Computed values

Within DFT-r2SCAN, Zr3Ru3As2P (space group P-62m) is found to have a density of 8.74 g/cm³, an energy above competing phases of 2 meV/atom, a cohesive energy of 6.05 eV/atom and a states at Fermi level of 0.68 per eV per atom.
Tc<sub>2</sub>CaSi<sub>2</sub> (space group #139) was studied in DFT-PBEsol, where its density equals 5.72 g/cm³ and its states at Fermi level equals 0.70 per eV per atom.
Within r2SCAN+rVV10, RaTeCl6 (space group R-3m) is found to have a magnetic moment of 0.0 μB/atom.
WO<sub>2</sub>F (space group #123) was studied in r2SCAN+rVV10, where its volume equals 14 Å³/atom.
Within DFT-r2SCAN, Rh<sub>4</sub>K<sub>2</sub>P<sub>3</sub> (space group #139) is found to have a density of 4.80 g/cm³, an energy above competing phases of 24 meV/atom, a cohesive energy of 4.48 eV/atom and a states at Fermi level of 0.51 per eV per atom.
Within DFT-r2SCAN, CdPtRb<sub>2</sub> (space group #164) is found to have a volume of 38 Å³/atom.
Mg<sub>5</sub>SrAs<sub>4</sub> (space group #164) (carriers: electrons) was studied in HSE06 with spin-orbit coupling where it matters, where its electron effective mass equals 0.39 m_e.
Within the Bethe-Salpeter equation (on r2SCAN's bands), SnCaK<sub>2</sub>Cl<sub>6</sub> (space group #225) is found to have a binding energy of the lowest singlet exciton by the Bethe-Salpeter equation of 0.856 eV, a height of the first bright exciton above the lowest singlet of 0.000 meV, a total oscillator strength of the first bright exciton of 5.61 per nm³, a best-polarised oscillator strength of the first bright exciton of 5.6 per nm³ and a height of the lowest singlet exciton above the lowest triplet of 1051.9 meV.
theta-tantalum(III) nitride (space group #187) was studied in PBEsol, harmonic, where its lowest optical phonon at Γ (negative if imaginary) by PBEsol equals 532 cm⁻¹, its highest phonon at Γ without the LO shift by PBEsol equals 555 cm⁻¹, its lowest phonon among the waves that double the cell (negative if imaginary) by PBEsol equals 153 cm⁻¹, its most imaginary phonon (negative, or 0 if there is none) by PBEsol equals 0 cm⁻¹, its top of the phonon spectrum by PBEsol equals 632 cm⁻¹ and its mean phonon frequency by PBEsol equals 381 cm⁻¹.
Na3PO4 (space group Pmn21) was studied in r2SCAN+rVV10, where its lowest optical vibration at Γ equals 76 cm⁻¹ and its highest vibration at Γ, with the longitudinal shift equals 1098 cm⁻¹.
Within r2SCAN+rVV10, Cd<sub>8</sub>Te<sub>7</sub>Cl<sub>2</sub> (space group #8) is found to have a volume of 35 Å³/atom.
Within DFT-PBEsol, Ag<sub>2</sub>PdY<sub>2</sub>La (space group #123) is found to have a volume of 23 Å³/atom.
PtMg<sub>2</sub>O<sub>4</sub> (space group #74) was studied in DFT-r2SCAN, where its density equals 6.60 g/cm³, its energy above competing phases equals 11 meV/atom and its cohesive energy equals 4.92 eV/atom.
ZnGeI<sub>2</sub>F<sub>2</sub> (space group #5) was studied in r2SCAN+rVV10, where its magnetic moment equals 0.0 μB/atom.
Within DFT-r2SCAN, Zr2CAs (space group P63/mmc) is found to have a phonon-limited resistivity at 300 K along the best direction in r2SCAN of 30.95 μΩ cm.
Within DFT-HSE06, PdLi<sub>2</sub>H<sub>2</sub> (space group #139) is found to have a magnetic moment of 0.0 μB/atom.